Within transition-state theory on HSE06-D3(BJ)//r²SCAN+rVV10, the reaction SiH2Cl2(g) → SiH2Cl* + Cl* (dissociative adsorption; SiH2Cl goes to the Ge atom and Cl to the Si atom) at the two atoms of one dimer (bare Si and bare Ge) on otherwise hydrogen-terminated Si(001) 2x1 surface (2.36 nm² cell) (remark: r2SCAN+rVV10 missed its lab check on barriers) is found to have a log10 of the rate constant of crossing the barrier in s⁻¹ (from the adsorbed state, 800 °C) of 11.2 and a log10 of the rate constant of crossing the barrier in s⁻¹ (from the adsorbed state, 1000 °C) of 11.3.

Within harmonic transition-state theory on r²SCAN+rVV10//rev-vdW-DF2, the reaction MoCp2Cl2* → Mo(cyclo[CCHCHCHCH])CpCl2* + H* on Mo(110) (remark: the same calculation in rev-vdW-DF2 missed its lab check on barriers; it probably has a faster way to split; no saddle, as the path falls straight to the products; further bonds break past the saddle) is found to have a log10 of the forward rate constant in s⁻¹ (200 °C) of 13.0, a log10 of the forward rate constant in s⁻¹ (300 °C) of 13.1, a log10 of the forward rate constant in s⁻¹ (400 °C) of 13.0, a log10 of the backward rate constant in s⁻¹ (300 °C, per site at unit coverages) of -22.7 and a log10 of the reaction probability per collision from the gas (300 °C) of 0.0.

gaseous Rh(NH2)(OAc)2⁺ (doublet, cation of: bis(acetato)(amido)rhodium) was studied in ωB97X-D3(BJ), where its largest O-Rh-O angle equals 178 degrees.

the electron-induced cleavage of a free Sn(GeH<sub>3</sub>)Cl<sub>3</sub> molecule into neutral SnCl<sub>3</sub>, the GeH<sub>3</sub>⁺ fragment ion and 2 outgoing electrons was studied in PBE0-D3(BJ)//ωB97X-D3(BJ) (remark: not checked against measurements), where its thermochemical threshold energy at 0 K equals 10.62 eV.

Within rev-vdW-DF2, atomic Si adsorbed on Ru(0001) precovered with 15.7 Si per nm² (1.02 nm² cell) (remark: this method missed its lab check on clean surfaces; the layer is metastable) is found to have a formation energy (against SiH4(g) and H2(g)) of -0.51 eV and a change in adsorption energy from the clean surface (positive if weaker) of 0.74 eV.

Within r²SCAN+rVV10, the etch step (*Ge)(*GeH)2GeH + HCl(g) → (*Ge)(*GeH)2GeCl + H2(g) (HCl replacing H) on Ge(110), with one H on each top Ge atom (1.36 nm² cell) (remark: not checked against measurements) is found to have an adsorption energy before reaction (negative if bound) of -0.15 eV and a reaction energy (from the separated reactants to the separated products) of -0.73 eV.

Within r²SCAN+rVV10, Sb-doped, O-deficient tetragonal HfO<sub>2</sub> (P42/nmc) with Sb on 18.8% of cation sites and compensating vacancies on 4.69% of O sites (stress-free, one quasi-random Hf26Sb6O61 cell) (remark: the tetragonal cell is distorted, and is tetragonal only on average) is found to have an effective coordination number of Sb of 3.8, a mean bond length of Sb of 2.084 Å, an effective coordination number of Hf of 6.4, a mean bond length of Hf of 2.127 Å, an effective coordination number of O of 3.1 and a mean bond length of O of 2.124 Å.

An O atom (bonded to 1 In, 2 Ga and 1 Zn at 1.87 to 2.22 Å) in amorphous InGaZnO4 of low density (5.53 g/cm³) (defect-free, quenched sample 1) was studied in r²SCAN with semicore states (remark: such values missed their lab check; a learned potential made the glass), where its quadrupole coupling C_Q of ¹⁷O equals -2.67 MHz.

Within rev-vdW-DF2, an ordered monolayer of the alkene C10H20 (Si-H* + R-CH=CH2 → Si-CH2CH2R*, R = octyl) on hydrogen-terminated silicon (100) 2×1 surface with one hydrogen atom on every dimer atom (3.38 molecules per nm², 2 per cell) (remark: this kind of calculation missed its lab check; such changes were mostly too negative) is found to have a change in work function on coating (the step in the vacuum level, with no band bending) of -0.71 eV.

Within PBEsol ΔSCF on r²SCAN+rVV10 geometries, a surface Co atom (bonded to 7 Si, and to 2 C of the adsorbate; 0.4 Å below the adsorbate-free surface's top heavy atom; one of 3 alike) beside intact adsorbed benzene on clean Si-Co-Si trilayer-terminated CoSi<sub>2</sub>(111) (coverage 0.91 per nm²) (remark: its lab check passed, but had no case like this) is found to have a core-level Co 2p3/2 binding-energy shift (relative to the substrate's own line) of 0.10 eV.

Within transition-state theory on optB88-vdW//r²SCAN+rVV10, methoxo(methyl)bis(methylcyclopentadienyl)hafnium adsorbed on a full inhibitor layer of acetylacetone (enol) (bound by Hacac + OH* → C5H7O2* + H2O; 3.3 per nm²), less one molecule per cell, on amorphous HfO2 with 6.7 OH per nm² (1.19 nm² cell, gas at 10 Pa) (remark: not checked against measurements; one patch of a glass that a learned potential made; with estimated vibrations) is found to have a log10 of the equilibrium fractional coverage by the intact molecule, ignoring reactions (250 °C) of -5.0.

AlB2-type VB2 in P6/mmm was studied in RPBE + Boltzmann transport (remark: the same calculation in r2SCAN missed its lab check), where its phonon-limited resistivity at 373 K (along a) equals 13.4 μΩ cm, its phonon-limited resistivity at 373 K (along c) equals 9.93 μΩ cm and its phonon-limited resistivity at 373 K (averaged over directions) equals 12.0 μΩ cm.

loss of one H from AlH<sub>2</sub>(N(CH<sub>3</sub>)<sub>3</sub>)* to form AlH(N(CH<sub>3</sub>)<sub>3</sub>)* and H* on nickel (111) was studied in r²SCAN+rVV10//rev-vdW-DF2 (remark: this method puts whole depositions too far uphill), where its reaction energy (each species adsorbed separately) equals -0.12 eV.

Within PW6B95-D3(BJ)//ωB97X-D3(BJ), the product complex for the gas-phase ligand-exchange reaction In(CH<sub>3</sub>)<sub>3</sub> + BCl<sub>3</sub> → In(CH<sub>3</sub>)<sub>2</sub>Cl + BCl<sub>2</sub>CH<sub>3</sub> (singlet) (remark: not checked against measurements) is found to have an enthalpy at 298 K relative to the separated reactants of -149.0 kJ/mol.

C on O's site next to P on Si's site in α-quartz SiO2 in P3221 (charge +1, spin 1, about C1 symmetry, nucleus: O with 2 Si at 1.61 to 1.62 Å, 2.7 Å from the atom with the most spin) was studied in HSE06, where its principal ¹⁷O hyperfine value (smallest in size) equals -7.76 MHz, its principal ¹⁷O hyperfine value (middle in size) equals -8.74 MHz, its principal ¹⁷O hyperfine value (largest in size) equals -15.4 MHz and its core-polarization part of the isotropic ¹⁷O hyperfine coupling equals 1.98 MHz.

the fcc Cu(111) / Si-terminated fluorite CoSi2(111) junction (listed from the bottom up, matched at 7:3 surface cells, strained by up to 1.4%, each crystal's close-packed rows turned from the last one's by 11°) was studied in r²SCAN (remark: this method missed its lab check; an idealized interface), where its work of adhesion (between the lower Cu and the upper CoSi2) equals 2.64 J/m².

Within PBE0-D3(BJ), gaseous SbCl2(OSiMe3) is found to have a dipole moment of 1.97 D, a HOMO energy of -8.21 eV, a calculated HOMO-LUMO gap of 6.69 eV, a zero-point energy of 308.8 kJ/mol, a standard entropy at 298 K of 492 J/(mol K) and a harmonic wavenumber of the strongest infrared band of 927 cm-1.

Within r²SCAN, a Zn atom (bonded to 5 O; 3.41 Å from the defect) at an O vacancy (charge 0; the missing O was bonded to 1 Ga and 3 Zn; nearest metals Ga at 1.6 Å, Zn at 1.6 Å, Zn at 1.9 Å, Zn at 2.5 Å and Zn at 3.3 Å) in non-crystalline In–Ga–Zn oxide with [In]:[Ga]:[Zn] = 1:3:6 (remark: such values missed their lab check; a learned potential made the glass) is found to have a quadrupole coupling C_Q of ⁶⁷Zn of 15.3 MHz and a field-gradient asymmetry η of 0.37.

As at an interstitial site (As<sub>i</sub>) in 3C-SiC (charge +5, no free-carrier scattering, 1e20 defects/cm³) was studied in r²SCAN + T-matrix and Boltzmann transport (remark: this method missed its lab check on dopants that give free carriers; the defect's scattering is probably a little low; may not be converged in the phonon mesh), where its lattice thermal conductivity at 300 K (free paths limited by boundaries to 20 nm) equals 23.1 W/(m K), its lattice thermal conductivity at 300 K (free paths limited by boundaries to 100 nm) equals 43.5 W/(m K) and its lattice thermal conductivity at 300 K (free paths limited by boundaries to 1000 nm) equals 76.4 W/(m K).

An ordered monolayer of the silanetriol C12H28O3Si (O-H* + R-Si(OH)3 → O-Si(OH)2R* + H2O, R = dodecyl) on OH-covered (0001) face of α-Al<sub>2</sub>O<sub>3</sub> bearing 15.3 bridging OH groups per square nanometre (5.11 molecules per nm², 1 per cell) was studied in BEEF-vdW on rev-vdW-DF2 geometries (remark: not checked against measurements; the silanes aren't cross-linked), where its reaction energy per molecule (from the uncoated surface and the gas, negative if favourable) equals -0.30 eV.

the gas-phase dissociation Se(OH)(OMe) → Se(OH) + OCH3 was studied in CCSD(T)//ωB97X-D3(BJ) (remark: not checked against measurements), where its bond dissociation energy at 0 K equals 2.50 eV.

Within ωB97M-V without VV10//ωB97X-D3(BJ), gaseous MeCN (name: acetonitrile) is found to have a dipole moment of 4.03 D and a mean static electronic polarizability of 4.40 Å³.

tetragonal-phase (P4mm) BaTiO<sub>3</sub>(001) with RuO<sub>2</sub>-terminated SrRuO<sub>3</sub>(001) top and bottom contacts shorted together (17 cation planes thick, ending in BaO, cubic perovskite SrRuO3 strained to fit the film, abrupt single-domain model, with Pb in place of all the outermost cations at its top interface, polarized toward the top interface) was studied in RPBE on r²SCAN+rVV10 geometries (remark: not checked against measurements; sensitive to spin; a band edge may be pinned at the Fermi level; sensitive to spin in the reference capacitor), where its shift of the top interface's electron barrier from the stoichiometric interface's equals 0.04 eV.

Within ωB97X-D3(BJ), gaseous Ru(C2H4)(CO)⁺ (doublet, cation of: carbonyl(ethylene)ruthenium) is found to have a zero-point energy of 1.718 eV.

S at the P position (SP) in zinc-blende BP was studied in r²SCAN with HSE06 band edges (remark: a further charge may be stable; this method missed its lab check), where its highest stable charge equals 1 e and its lowest stable charge equals 0.00 e.

Substitutional Si on the N site at the (10-10) IDB* in hexagonal GaN in No. 186 (charge -1) was studied in HSE06 on r²SCAN geometries (remark: not checked against measurements), where its segregation energy (on the site nearest the fault plane, negative if bound) equals 0.280 eV and its segregation energy (on the lowest site near the fault, negative if bound) equals -0.013 eV.

An O atom (bonded to 4 Zn; 2.91 Å from the defect) at an O vacancy holding one H (charge +1; as H on metal; the missing O was bonded to 2 In and 2 Zn; nearest metals Zn at 1.9 Å, In at 2.1 Å, In at 2.9 Å, Zn at 3.1 Å and Ga at 3.1 Å) in non-crystalline In–Ga–Zn oxide with [In]:[Ga]:[Zn] = 3:1:2 was studied in HSE06 on r²SCAN geometries (remark: such values missed their lab check; a learned potential made the glass), where its quadrupole coupling C_Q of ¹⁷O equals 0.97 MHz.

Within PBEsol on r²SCAN+rVV10 geometries, tetragonal-phase (P4mm) PbZr<sub>0.5</sub>Ti<sub>0.5</sub>O<sub>3</sub>(001) with MoO<sub>2</sub>-terminated SrMoO<sub>3</sub>(001) top and bottom contacts shorted together (17 cation planes thick, ending in PbO, ordered alloy, cubic perovskite SrMoO3 strained to fit the film, abrupt single-domain model) (remark: not checked against measurements; sensitive to spin; carriers spilled into the film in r2SCAN+rVV10, so barriers and fields reflect a pinned band edge, not the interface) is found to have an out-of-plane electric field in the film (negative if it opposes the polarization) of -3.0 MV/cm.

Within B3LYP-D4/C-PCM, the aqueous cleavage of the Si-O bond of Si(OSiH3)2(NH2)-OSiH3 (a cluster model of silicon oxynitride) by HF with H3O⁺ (3 further explicit waters, etchant at 1 mol/L, its parts already together, associative path) (remark: this method missed its lab check; probably overstates the barrier, as another protonated group would leave first) is found to have a Gibbs energy rise at 25 °C (between the two points that set ωB97M-V's barrier) of 41.1 kJ/mol.

Within r²SCAN, the Al-doped Σ19(331)[1-10] symmetric tilt GB of fcc Cu (substituting for Cu 1.8 Å from the boundary plane, one solute atom per 1.11 nm²) (remark: this method missed its lab check) is found to have a segregation energy from a substitutional site in bulk Cu (negative if bound) of 0.01 eV.

B3-type ZnO with cation-site occupancies of 16.7% Na and 16.7% Al (stress-free, one quasi-random Zn32Na8Al8O48 cell) was studied in r²SCAN (remark: not checked against measurements), where its energy relative to the wurtzite phase equals 3.1 meV per formula unit.

Within r²SCAN ΔSCF on r²SCAN+rVV10 geometries, an O atom (bonded to C and Rh; one of 6 alike) of gaseous tris(acetylacetonato)rhodium (Rh(acac)3) (isolated molecule) (remark: its lab check passed, but lacked some of these elements) is found to have a core-level O 1s binding energy (from the vacuum level, calibrated to one measured line) of 536.78 eV, a core-level O 1s binding-energy shift (relative to O bonded to 2 H in gaseous H2O) of -3.12 eV, an initial-state part of the O 1s shift (relative to O bonded to 2 H in gaseous H2O) of -0.05 eV and a final-state (screening) part of the O 1s shift (relative to O bonded to 2 H in gaseous H2O) of -3.07 eV.